Calculations on phosphorus incorporated on the zirconium sublattice in orthorhombic HfZrO4 [Cmmm, orthorhombic] with DD-RSH-CAM yield a distance from the P atom to its nearest neighbour, O (charge +1) of 1.54 Å, a displacement of the P atom from the lattice site (charge +1) of 0.71 Å, a distance from the P atom to its nearest neighbour, O (charge -1) of 1.65 Å and a displacement of the P atom from the lattice site (charge -1) of 0.59 Å.

Calculations on P on O's site in HfO2 [Pca21] (on the 4a site with 3 Hf + 1 O neighbours at a mean 2.21 Å) with HSE06 hybrid DFT yield a distance from the P atom to its nearest neighbour, O (charge +7) of 1.66 Å, a displacement of the P atom from the lattice site (charge +7) of 1.72 Å, a distance from the P atom to its nearest neighbour, O (charge +3) of 1.65 Å, a displacement of the P atom from the lattice site (charge +3) of 1.14 Å, a distance from the P atom to its nearest neighbour, O (charge +1) of 1.74 Å and a displacement of the P atom from the lattice site (charge +1) of 0.71 Å.